crystal; symmetry; case; theory; remark; change in the fault energy per 1% of sites (estimated for a dilute random solution) [mJ/m²]
elemental ruthenium; Fm-3m, #225; Sc substituting for Ru at an intrinsic stacking fault (ISF) on (111); r2SCAN (VASP); this method missed its lab check; 10.5
titanium; P6_3/mmc, #194; Si substituting for Ti at the I2 intrinsic stacking fault on (0001); DFT-r2SCAN; "this method missed its lab check; this method probably overstates the magnetism"; -21.0
elemental rhodium; Fm-3m, #225; Cu substituting for Rh at an intrinsic stacking fault (ISF) on (111); DFT-r2SCAN; this method missed its lab check; -8.1
copper; Fm-3m, #225; Re substituting for Cu at an intrinsic stacking fault (ISF) on (111); DFT-r2SCAN; this method missed its lab check; 3.3
zirconium; P6_3/mmc, #194; Li substituting for Zr at the I2 intrinsic stacking fault on (0001); DFT-r2SCAN; this method missed its lab check; -3.3
gold; Fm-3m, #225; osmium on a gold site at a coherent twin boundary (CTB) on (111); DFT-r2SCAN; this method missed its lab check; 3.3
iridium; Fm-3m, #225; Fe substituting for Ir at an intrinsic stacking fault (ISF) on (111); DFT-r2SCAN; this method missed its lab check; -19.6